formula  space group  case  theory  C_Q(⁶⁹Ga) [MHz]  site spin magnetisation (Voronoi-cell integration) [electrons]
wurtzite GaN  P63mc  B on Ga's site next to Cd on Ga's site, charge 0, spin 1/2, about C1 symmetry, nucleus: Ga with 4 N at 1.93 to 2.00 Å, 4.39 Å from the atom with the most spin  PBEsol on HSE06 geometries  7.87  0.008